When Mg4S2SeTe [Pm] is calculated with DFT (PBEsol), the static permittivity is 7.6.

We ran HSE06 hybrid DFT on the Hf-Ru-Al compound Hf2RuAl3 [R-3m] and found that its elastic constant C33 is 306.1 GPa, its elastic constant C44 is 110.9 GPa, its Poisson's ratio (Hill average) is 0.241, its longitudinal speed of sound in a polycrystal is 5.639 km/s, its transverse speed of sound in a polycrystal is 3.292 km/s and its elastic Debye temperature is 425.4 K.

When Sc2PBi [P63/mmc] (+1.5% biaxial strain in the (11-20) plane) is calculated with DFT (PBEsol), the lowest optical phonon at the zone centre (negative if imaginary) is 46.04 cm⁻¹.

We ran vdW-DF2 on the Ta-Cu-Al compound TaCu2Al3 [P4/mmm] and found that its bulk modulus is 111 GPa.

When KLaZr2O6 (potassium lanthanum zirconium oxide) [Imm2] is calculated with HSE06 hybrid DFT, the computed smallest direct gap is 5.355 eV.

When the Cd-Pt-Ag compound Cd2PtAg [Pmmm] is calculated with MS-PBEl, the energy of formation is -0.17 eV/atom.

When BaAlSnH (barium aluminum tin hydride) [P3m1] is calculated with RPA@r2SCAN, the energy of formation is -0.62 eV/atom.

When Hf2ZrSeTe5 [P3m1] (at 2 GPa) is calculated with r2SCAN+D3(BJ), the density of states within about 0.2 eV of the Fermi level is 0.206 states/eV per atom.